{"compound": "Ir(111) (Fm3̄m)/MgCl₂(0001) (P3̄m1)", "method": "r2SCAN+rVV10", "remark": "this method failed a lab check: work of separation", "interfacial work of separation [J m-2]": 0.340}
{"compound": "La₂Hf₂O₇(110) (Fd3̄m)/SiGe(110) (F4̄3m)", "method": "r2SCAN+rVV10", "interfacial work of separation [J m-2]": 1.21, "shortest film–substrate distance [angstrom]": 1.70, "interface dipole [eV]": -2.20}
{"compound": "SrTiO₃(100) (Pm3̄m)/SrWO₄(001) (I4₁/a)", "method": "r2SCAN+rVV10", "interfacial work of separation [J m-2]": 1.22, "shortest film–substrate distance [angstrom]": 2.19, "interface dipole [eV]": 0.900}
{"compound": "LiBr(100) (Fm3̄m)/BaO₂(001) (I4/mmm)", "method": "r2SCAN+rVV10", "interfacial work of separation [J m-2]": 0.623, "shortest film–substrate distance [angstrom]": 2.10, "interface dipole [eV]": 1.91}
{"compound": "P63mc CdS(0001)A on I222 Ag2BaSnSe4(010)", "method": "r2SCAN+rVV10", "interfacial work of separation [J m-2]": 0.647, "shortest film–substrate distance [angstrom]": 2.50, "interface dipole [eV]": -0.375}
{"compound": "Fm-3m ZrN(100) on P-3m1 Sb2Te(0001), fit 2", "method": "r2SCAN+rVV10", "interfacial work of separation [J m-2]": 0.992, "shortest film–substrate distance [angstrom]": 2.99, "interfacial contact potential [eV]": -2.19}
{"compound": "Fm-3m TiN(100) on Fm-3m Co(111)", "method": "r2SCAN+rVV10", "interfacial work of separation [J m-2]": 2.45, "shortest film–substrate distance [angstrom]": 2.04, "interfacial contact potential [eV]": -2.34}
{"compound": "NaMgF₃(010) (Pnma)/Bi₂TeO₅(100) (Aem2)", "method": "r2SCAN+rVV10", "interfacial work of separation [J m-2]": 0.805, "shortest film–substrate distance [angstrom]": 2.12, "interface dipole [eV]": 0.426}
{"compound": "WC(101̄0) (P6̄m2)/In₂O₃(110) (Ia3̄), coincidence cell 2", "method": "r2SCAN+rVV10", "remark": "this method failed a lab check: work of separation", "interfacial work of separation [J m-2]": 1.83}
{"compound": "PbTe(100) (Fm3̄m)/MgTa₂O₆(100) (P4₂/mnm)", "method": "r2SCAN+rVV10", "interfacial work of separation [J m-2]": 0.492, "shortest film–substrate distance [angstrom]": 2.61, "interface dipole [eV]": -0.344}
{"compound": "NiWO₄(010) (P2/c)/Si₂N₂O(010) (Cmc2₁)", "method": "r2SCAN+rVV10", "interfacial work of separation [J m-2]": 2.28, "shortest film–substrate distance [angstrom]": 1.74, "interface dipole [eV]": -1.89}
{"compound": "Sr₂Ge(100) (Pnma)/ZnO(101̄0) (P6₃mc)", "method": "r2SCAN+rVV10", "interfacial work of separation [J m-2]": 1.62, "shortest film–substrate distance [angstrom]": 2.38, "interface dipole [eV]": -1.96}
{"compound": "Pd(001)/KBr(110) interface", "method": "r2SCAN+rVV10", "remark": "this method failed a lab check: a work of adhesion's change between two substrates", "interfacial work of separation [J m-2]": 0.690, "work of adhesion (limited to the metal's work of cohesion) [J m-2]": 0.693, "wetting angle [°]": 132}
{"compound": "As₂Te₃(201) (C2/m)/SnF₃(100) (Fm3̄m)", "method": "r2SCAN+rVV10", "interfacial work of separation [J m-2]": 0.204, "shortest film–substrate distance [angstrom]": 3.00, "interface dipole [eV]": -0.733}
{"compound": "P63mc ZnS(10-10) [4H polytype] on Pnnm Bi2O2S(011), fit 2", "method": "r2SCAN+rVV10", "interfacial work of separation [J m-2]": 0.685, "shortest film–substrate distance [angstrom]": 2.02, "interface dipole [eV]": 1.87}
{"compound": "Fm-3m SrF2(111) on Cmc21 K2S3(110)", "method": "r2SCAN+rVV10", "interfacial work of separation [J m-2]": 0.261, "shortest film–substrate distance [angstrom]": 2.53, "interface dipole [eV]": 0.0390}
{"compound": "TiO₂(101) (I4₁/amd)/MgTiO₃(011̄2) (R3̄)", "method": "r2SCAN+rVV10", "interfacial work of separation [J m-2]": 1.38, "shortest film–substrate distance [angstrom]": 1.86, "interface dipole [eV]": 1.28}
{"compound": "CaF₂(111) (Fm3̄m)/BaF₂(111) (Fm3̄m)", "method": "r2SCAN+rVV10", "interfacial work of separation [J m-2]": 0.406, "shortest film–substrate distance [angstrom]": 2.20, "interface dipole [eV]": 0.456}
{"compound": "Ga(100) (Cmce)/Li₂O(111) (Fm3̄m)", "method": "r2SCAN+rVV10", "remark": "this method failed a lab check: work of separation", "interfacial work of separation [J m-2]": 0.611}
{"compound": "SrTiO₃(100) (Pm3̄m)/GaAs(100) (F4̄3m), coincidence cell 2", "method": "r2SCAN+rVV10", "interfacial work of separation [J m-2]": 1.32, "shortest film–substrate distance [angstrom]": 1.87, "interface dipole [eV]": -0.426}
{"compound": "Ru₂Si(010) (Pnma)/Pd₃B(001) (Pnma)", "method": "r2SCAN+rVV10", "interfacial work of separation [J m-2]": 3.90, "shortest film–substrate distance [angstrom]": 2.03, "interfacial contact potential [eV]": -0.157}
{"compound": "Na₂Te(110) (Fm3̄m)/Bi₁₂GeO₂₀(110) (I23)", "method": "r2SCAN+rVV10", "interfacial work of separation [J m-2]": 0.750, "shortest film–substrate distance [angstrom]": 2.27, "interface dipole [eV]": -0.297}
{"compound": "I4/mmm In(101) on I4mm BaSrTi2O6(110) [perovskite (100)]", "method": "r2SCAN+rVV10", "remark": "this method failed a lab check: work of separation", "interfacial work of separation [J m-2]": 0.671}
{"compound": "PdCu₃(111) (Pm3̄m)/Na₂Te(111) (Fm3̄m)", "method": "r2SCAN+rVV10", "remark": "this method failed a lab check: work of separation", "interfacial work of separation [J m-2]": 0.885}
{"compound": "Fm-3m Pt(111) on Pnma HfSi(001), fit 4", "method": "r2SCAN+rVV10", "interfacial work of separation [J m-2]": 5.09, "shortest film–substrate distance [angstrom]": 2.27, "interfacial contact potential [eV]": 2.02}
{"compound": "Hf₂N₂S(011̄1) (P3̄m1)/CsGeI₃(112̄0) (R3m)", "method": "r2SCAN+rVV10", "interfacial work of separation [J m-2]": 0.257, "shortest film–substrate distance [angstrom]": 3.08, "interface dipole [eV]": 0.529}
{"compound": "Y₂S₃(101̄) (P2₁/m)/PbTiO₃(100) (Pm3̄m)", "method": "r2SCAN+rVV10", "interfacial work of separation [J m-2]": 1.10, "shortest film–substrate distance [angstrom]": 2.28, "interface dipole [eV]": 1.27}
{"compound": "BaF₂(110) (Fm3̄m)/BaAgSb(101̄0) (P6₃/mmc), coincidence cell 2", "method": "r2SCAN+rVV10", "interfacial work of separation [J m-2]": 0.314, "shortest film–substrate distance [angstrom]": 2.37, "interface dipole [eV]": -0.870}
{"compound": "Fm-3m CaS(100) on Aem2 Bi2TeO5(100)", "method": "r2SCAN+rVV10", "interfacial work of separation [J m-2]": 0.642, "shortest film–substrate distance [angstrom]": 2.43, "interface dipole [eV]": 0.204}
{"compound": "PbSe(100) (Fm3̄m)/FeSi(100) (P2₁3)", "method": "r2SCAN+rVV10", "interfacial work of separation [J m-2]": 1.61, "shortest film–substrate distance [angstrom]": 2.38, "interface dipole [eV]": -0.296}
{"compound": "SrTiO₃(100) (Pm3̄m)/KZnF₃(100) (Pm3̄m)", "method": "r2SCAN+rVV10", "interfacial work of separation [J m-2]": 2.10, "shortest film–substrate distance [angstrom]": 1.93, "interface dipole [eV]": -1.50}
{"compound": "Fm-3m NaCl(100) on P-62m SrP(10-10)", "method": "r2SCAN+rVV10", "interfacial work of separation [J m-2]": 0.580, "shortest film–substrate distance [angstrom]": 2.74, "interface dipole [eV]": -0.804}